Calculated properties

[LDA] Pd₂Au₃Ag in C2/m, (100)-oriented surface, film thickness 9.3 Å: density of states within about 0.2 eV of the Fermi level = 0.356 states/eV per atom
[r²SCAN] Hf₂VRh in P4/mmm, (110)-oriented surface, film thickness 6.8 Å: density of states within about 0.2 eV of the Fermi level = 1.426 states/eV per atom
[r²SCAN] ordered In₀.₅Al₀.₅As in P-3m1, (10-10)-oriented surface, film thickness 10.0 Å: density of states within about 0.2 eV of the Fermi level = 0.429 states/eV per atom
[GGA-PBEsol] FeCoAs₂ in Pmn2₁, (010)-oriented surface, film thickness 10.4 Å (remark: doubtful): density of states within about 0.2 eV of the Fermi level = 0.968 states/eV per atom